Computed values

Q: What does vdW-DF-C09 give for Pd3In2 [R-3m]?
A: The volume is 17.1 Å³/atom.

Q: What does HSE06@PBE give for Ga2AlP3 [P3m1] (+1% biaxial strain in the (0001) plane)?
A: The calculated band gap is 2.19 eV.

Task: estimate the DFT-PBEsol result for tetragonal Ni1 Zr2 [I4/mcm, tetragonal].
Answer: density of states within about 0.2 eV of the Fermi level 1.015 states/eV per atom, Drude plasma energy (mean over directions) 3.459 eV, Drude plasma energy (in the basal plane) 3.573 eV, resistivity times mean free path, ρλ (mean over directions) 11.62 10⁻¹⁶ Ω m², resistivity times mean free path, ρλ (in the basal plane) 11.19 10⁻¹⁶ Ω m² and resistivity times mean free path, ρλ (along c) 12.59 10⁻¹⁶ Ω m²

Task: estimate the PET-MAD-S 1.6 (machine-learned potential) result for MgPt3N3F3 [Pm].
Answer: bulk modulus 100 GPa